Computed values

Pm$\bar{3}$m RuAl(111)/P312 SrGeTeO$_{6}$(11$\bar{2}$2) by r2SCAN+rVV10 => shortest distance across 1.78 Å, interface dipole 0.45 eV
P$\bar{3}$m1 BaMg$_{2}$Sb$_{2}$(10$\bar{1}$1)/P4$_{2}$/mnm TiO$_{2}$(100) by r2SCAN+rVV10 => work of separation 0.74 J/m², shortest distance across 1.99 Å, interface dipole -1.55 eV